According to PBEsol+DMFT at 600 K with a fixed double counting, paramagnetic, Ti₂Mn₃Al [P6₃/mmc] (double counting: fixed, bands: pbesol, kelvin: 600) has a paramagnetic DMFT band gap of 0.0 eV, a ratio of the DMFT effective mass to the band mass of 1.92, a DMFT Sommerfeld coefficient per mole of formula units of 25.0 mJ/(mol K²), a maximum persistent local moment μ_loc (one Cartesian component, paramagnetic DMFT) of 0.92 μB and a max. local √⟨m_z²⟩ (DMFT) of 2.31 μB.
At the DFT (r2SCAN) level, Zr₃FeB₄ [Pmmm] (remark: the magnetic order is undecided) shows a largest atom-resolved magnetic moment of 1.96 μB, a magnetic polarization J of 0.12 T, a magnitude of the spin polarization at the Fermi level of 15 % and an energy by which FM order is favored over the best competing order of 1 meV per magnetic atom.